formula & case & method & remark & result \\
\hline
a-HfO2 with a surface OH coverage of 6.7 per nm² & reaction [C8H17S]* + HfCp(NMe2)3 → NMe2* + [C8H17S]Hf(C5H5)(NMe2)2 (HfCp(NMe2)3 = (cyclopentadienyl)tris(dimethylamido)hafnium) at a full inhibitor layer of 1-octanethiol (bound by OctSH + OH* → C8H17S* + H2O; 4.2 per nm²), less one molecule per cell,, 1.19 nm² supercell, gas pressure 10 Pa & transition-state theory on optB88-vdW//r²SCAN+rVV10 & not checked against measurements; from a constrained structure, not a true saddle; one patch of a glass that a learned potential made; the separated products may be too high; with estimated vibrations & log10 of the net rate per site in s⁻¹, ignoring competing reactions (150 °C) -8.9; log10 of the net rate per site in s⁻¹, ignoring competing reactions (250 °C) -8.6; log10 of the net rate per site in s⁻¹, ignoring competing reactions (350 °C) -8.3 \\
α-cristobalite SiO2(101) with a surface Si-H density of 4.9 nm⁻² & reaction Si-H* + RuO4 → Si-(RuO4·H)*, 1.63 nm² supercell & r²SCAN+rVV10 & - & H-O distance at the transition state (a bond that the reaction forms) 1.52 Å; O-Si distance at the transition state (a bond that the reaction forms) 2.38 Å; Si-H distance at the transition state (a bond that the reaction breaks) 1.59 Å; lower bound on the transition state's imaginary frequency 409 cm-1; zero-point correction to the transition-state energy (relative to the separated reactants) -0.05 eV \\
clean TiN(100) surface & reaction [C6H5S]* + Mo(CO)6 → [C6H5S]Mo(CO)5* + CO at a full inhibitor layer of benzenethiol (bound by PhSH → C6H5S* + ½ H2; 2.8 per nm²), 1.78 nm² supercell, gas pressure 10 Pa & transition-state theory on rev-vdW-DF2//r²SCAN+rVV10 & not checked against measurements; an unconfirmed saddle; its electronic state is in doubt; with estimated vibrations & Arrhenius activation energy of the reaction from the adsorbed state (250 °C) 1.16 eV; log10 of the rate constant of the reaction from the adsorbed state in s⁻¹ (250 °C) -0.6 \\